Calculated properties

r²SCAN gives Cd5SSe4 (I-4m2) a m_h* (harmonic average over directions) of 0.255 m_e.
LDA gives NaPSe2 (R-3m) (remark: doubtful) a m_h* (harmonic average over directions) of 0.621 m_e.